We ran PBE on tetragonal HfO2SSn (space group P4/mmm) and found that its hole mass (harmonic mean over directions) is 0.142 m_e.
When triclinic Na4O4Pb (space group P-1) is calculated with PBEsol (remark: doubtful), the hole mass (harmonic mean over directions) is 1.547 m_e.
We ran LDA on In2GeSiO7 (space group Cm) (-2.25% biaxial strain in the (001) plane) and found that its hole mass (harmonic mean over directions) is 1.944 m_e.
We ran LDA on orthorhombic MnS (space group Cmc2_1) (remark: doubtful) and found that its hole mass (harmonic mean over directions) is 1.204 m_e.
We ran WC on InAlSb2 (space group P3m1) (-1% biaxial strain in the (0001) plane) and found that its hole mass (harmonic mean over directions) is 0.095 m_e.
When rhombohedral ordered Hf0.5Zr0.5O2 (space group R-3m) is calculated with PBEsol, the hole mass (harmonic mean over directions) is 0.701 m_e.
When trigonal Ga2Ge2O5 (space group P-3m1) is calculated with r2SCAN+rVV10, the hole mass (harmonic mean over directions) is 1.112 m_e.
We ran PBEsol on rutile GeO2 (space group P4_2/mnm) and found that its hole mass (harmonic mean over directions) is 1.274 m_e.
When monoclinic ordered Ge0.25Si0.75 (space group Cm) (+2% uniaxial strain along [001]) is calculated with PBE, the hole mass (harmonic mean over directions) is 0.256 m_e, the energy relative to the unstrained cell is 3.322 meV/atom and the uniaxial stress, positive in tension is 2.293 GPa.
We ran PBEsol on rhombohedral Ag3AsSe3 (space group R3c) (+2.25% biaxial strain in the (0001) plane, other dimensions held) and found that its hole mass (harmonic mean over directions) is 0.467 m_e, its energy relative to the unstrained cell is 5.004 meV/atom and its mean in-plane stress, positive in tension is 1.709 GPa.
We ran GFN1-xTB (tight binding) on rhombohedral AlB4N5 (space group R3m) (-1% biaxial strain in the (10-10) plane) and found that its hole mass (harmonic mean over directions) is 2.785 m_e, its energy relative to the unstrained cell is 3.098 meV/atom and its mean in-plane stress, positive in tension is -7.263 GPa.
We ran PBEsol on trigonal AlBN2 (space group P3m1) and found that its hole mass (harmonic mean over directions) is 0.829 m_e.